1. non-crystalline GeO2, reaction Ge-O + HF → Ge-F + H-O of one molecule with one Ge-O bond, single site picked for low TS energy, d(Ge–O) = 1.73 Å, attacked Ge coordination 4 O, leaving O coordination 2 Ge, ∠Ge–O–Ge = 130°, results at the TS: r2SCAN+rVV10 (remark: a learned potential made the glass; other bonds change too; the attacked bond doesn't fully break) Bader charge of the attacked Ge 2.50 e, Bader charge of the leaving O -1.31 e, Bader charge of the molecule's F -0.76 e, Bader charge of the transferred H 0.70 e
2. amorphous GeS2, reaction Ge-S + HF → Ge-F + H-S of one molecule with one Ge-S bond, at one 2.14 Å bond picked for a low product, with the attacked Ge bonded to 3 S, and the leaving S to 2 Ge at an angle of 100° to the bond, before the molecule comes: r2SCAN+rVV10 (remark: a learned potential made the glass) Bader charge of the attacked Ge 1.31 e, Bader charge of the leaving S -0.66 e